Simulation summary

We ran r2SCAN on orthorhombic TiLa2O5 and found that its r2SCAN work of adhesion to Pd(001) is 0.83 J m-2, its r2SCAN interface energy with Pd(001) is 1.58 J m-2 and its adhesion-to-cohesion ratio for contact with palladium (001) at the r²SCAN level is 0.24.